[r2SCAN] ZnBeSe2 (Pmn21): 11 component of the elastic stiffness tensor in Voigt notation = 128 GPa, 12 component of the elastic stiffness tensor in Voigt notation = 27.3 GPa, 13 component of the elastic stiffness tensor in Voigt notation = 51.5 GPa, 22 component of the elastic stiffness tensor in Voigt notation = 140 GPa, 23 component of the elastic stiffness tensor in Voigt notation = 54.9 GPa, 33 component of the elastic stiffness tensor in Voigt notation = 109 GPa
[r2SCAN] BiGeSbO6 (P312): 11 component of the elastic stiffness tensor in Voigt notation = 307 GPa, 12 component of the elastic stiffness tensor in Voigt notation = 138 GPa, 13 component of the elastic stiffness tensor in Voigt notation = 101 GPa, 33 component of the elastic stiffness tensor in Voigt notation = 192 GPa, 44 component of the elastic stiffness tensor in Voigt notation = 77.1 GPa, 15 component of the elastic stiffness tensor in Voigt notation = 27.0 GPa
[r2SCAN+rVV10 and r2SCAN] CdBeTe2 (Cm): 46 component of the elastic stiffness tensor in Voigt notation = 6.0 GPa
[r2SCAN+rVV10 and r2SCAN] ordered SnSe1.5S0.5 (Pm): 11 component of the elastic stiffness tensor in Voigt notation = 27.5 GPa, 12 component of the elastic stiffness tensor in Voigt notation = 12.2 GPa, 13 component of the elastic stiffness tensor in Voigt notation = 12.4 GPa, 22 component of the elastic stiffness tensor in Voigt notation = 116 GPa, 23 component of the elastic stiffness tensor in Voigt notation = 31.6 GPa, 33 component of the elastic stiffness tensor in Voigt notation = 117 GPa
[r2SCAN+rVV10 and r2SCAN] SeS2 (C2): 46 component of the elastic stiffness tensor in Voigt notation = 6.6 GPa
[r2SCAN+U and HSE06] doubly ordered perovskite NaYNiWO6: 11 component of the elastic stiffness tensor in Voigt notation = 241 GPa, 12 component of the elastic stiffness tensor in Voigt notation = 113 GPa, 13 component of the elastic stiffness tensor in Voigt notation = 97.9 GPa, 22 component of the elastic stiffness tensor in Voigt notation = 248 GPa, 23 component of the elastic stiffness tensor in Voigt notation = 103 GPa, 33 component of the elastic stiffness tensor in Voigt notation = 240 GPa
[r2SCAN+rVV10 and r2SCAN] AgAlSnTe4 (I-4): 11 component of the elastic stiffness tensor in Voigt notation = 42.6 GPa, 12 component of the elastic stiffness tensor in Voigt notation = 19.4 GPa, 13 component of the elastic stiffness tensor in Voigt notation = 26.8 GPa, 33 component of the elastic stiffness tensor in Voigt notation = 44.6 GPa, 44 component of the elastic stiffness tensor in Voigt notation = 22.7 GPa, 66 component of the elastic stiffness tensor in Voigt notation = 18.7 GPa
[r2SCAN+rVV10 and r2SCAN] TlSbP2S6 (P21): 44 component of the elastic stiffness tensor in Voigt notation = 18.1 GPa, 55 component of the elastic stiffness tensor in Voigt notation = 14.1 GPa, 66 component of the elastic stiffness tensor in Voigt notation = 11.4 GPa, 15 component of the elastic stiffness tensor in Voigt notation = 2.4 GPa, 25 component of the elastic stiffness tensor in Voigt notation = 0.0 GPa, 35 component of the elastic stiffness tensor in Voigt notation = 3.6 GPa